compound, case, theory, remark, result
"amorphous SiO2 of ordinary density, built by bond switching", one Cl2 molecule, transition-state theory on r2SCAN+rVV10, not checked against measurements; the glass is a bond-switching model; may hold only below about 10^4 Pa; uncertain by an order of magnitude or more; a real film may be far more permeable, common logarithm of the infinite-dilution permeability in mol m⁻¹ s⁻¹ Pa⁻¹ at T = 25 °C (median of 5 supercells) -42.9
non-crystalline In-Ga oxide of metal composition In:Ga = 1:2, "O atom (bonded to 3 Ga; 3.99 Å from the defect) at interstitial H (charge +1; as a hydroxyl; nearest metals Ga at 2.4 Å, In at 2.6 Å, In at 2.7 Å, In at 3.0 Å and Ga at 3.1 Å)", HSE06 on r2SCAN geometries, such values missed their lab check; a learned potential made the glass, ¹⁷O C_Q 5.69 MHz
gas-phase dissociative ionization e⁻ + Co(CO)2(NO)(PMe3) → Co(CO)2(NO) + PMe3⁺ + 2 e⁻, -, B2GP-PLYP-D3(BJ)//ωB97X-D3(BJ), not checked against measurements, reaction threshold energy from thermochemistry at 0 K 9.73 eV
hafnon (hafnium silicate), "copper at the hafnium position (Cu_Hf), net spin 4 μB at charge +1 and 3 μB at charge 0", DD-r2SCAN, "the same atoms are lower as another defect; the spin is unsure; the carrier changes its orbital on the way; a real capture probably passes through an excited state; such barriers missed their lab check, and real ones can be far lower", "non-radiative hole-capture barrier by Marcus theory, starting from charge state 0 0.00 eV"
Si36O75H6 model of amorphous SiO2 with a 1:6 OH-to-Si ratio, "reaction Si-OH + CH3OH → Si-OCH3 + H2O of one molecule with one Si-OH bond, at one 1.61 Å bond picked as typical, with the attacked Si bonded to 4 O, and the leaving O to 1 H and 1 Si at an angle of 122° to the bond", PBE0-D3(BJ) on r2SCAN+rVV10 geometries, not checked against measurements; the glass is a bond-switching model, energy of the pre-reaction complex relative to the gas-phase molecule and the bare glass -0.04 eV
atomic H coadsorbed with a pre-existing Ni adlayer (13.0 atoms nm⁻²) on Si-terminated NiSi2(111), 1.15 nm² cell, rev-vdW-DF2, this method missed its lab check on clean surfaces, formation energy with H2(g) as the reference state -0.13 eV; ΔE_ads relative to the clean surface (positive = weaker adsorption) 0.15 eV
an O vacancy near the interface of amorphous Al2O3 on SnO(001), "0.8 Å into the amorphous Al2O3 from interface 2, at a site bonded to 2 Al", TASK, one site in one model; one charge is only metastable; the same calculation in HSE06 missed its lab check, (+1/0) charge transition level above the VBM of SnO -0.50 eV
V_N–H complex near the Si3N4/polar Al0.25Ga0.75N interface, "1.2 Å into the amorphous Si3N4 from interface 1, the metal face, (0001), of Al0.25Ga0.75N against Si3N4", DFT-r2SCAN, one site in one model; shallow levels aren't counted; the passivant doesn't stay bonded at the defect; its depth differs with its charge, "stable defect charge at EF − EV = 0, with EV that of Al0.25Ga0.75N 4 e; stable charge state at the CBM of Al0.25Ga0.75N 0.00 e"